With r²SCAN, we obtain for Mg3Au3Ga8 in Immm an average QTAIM atomic volume of Mg of 7.2 Å³, an average QTAIM atomic volume of Au of 23.6 Å³ and an average QTAIM atomic volume of Ga of 20.0 Å³. With r2SCAN shifted to the HSE06 gap, we obtain for KGaW2O8 in P-3m1 a long-wavelength limit of the optical refractive index n∞ of 1.79, an ε_inf of 3.20, a 589 nm refractive index of 1.82, a long-wavelength refractive-index anisotropy of 0.041, an optical anisotropy Δn (589 nm) of 0.043 and an Abbe number (νd) of 40. Calculations on Ti5Ta2Mo5 in C2/m with r²SCAN yield an enthalpy of formation of -0.1 eV/atom. Calculations on linzhiite (FeSi2) with r²SCAN yield an average QTAIM atomic volume of Fe of 11.2 Å³ and an average QTAIM atomic volume of Si of 12.8 Å³. With r²SCAN, we obtain for TbCoSi in Pnma a Drude plasma energy ħΩ_p of 2.17 eV, an rms band velocity at the Fermi level of 2.25 ×10⁵ m/s, a ρλ of 25.7 ×10⁻¹⁶ Ω m², an ωp,min of 2.12 eV, a ħω_p (max) of 2.20 eV and a ρλ along the most favorable axis of 24.3 ×10⁻¹⁶ Ω m². Calculations on La3Pt4Si2 in C2/m with r²SCAN yield a wavelength of the dip in R(λ) of 470 nm and a reflectivity at the dip of 37 %. Calculations on Ag5Zn8 in I-43m with r²SCAN yield a wavelength of the dip in R(λ) of 620 nm and a reflectivity at the dip of 71 %. Calculations on In3CrF6 in R-3 with r2SCAN+U yield an effective density of states in the valence band at 300 K of 8.6e+19 cm^-3, a spacing between the uppermost valence band and the next one of like spin of 0.00 eV and a magnitude of the VBM offset between spin channels of 0.01 eV.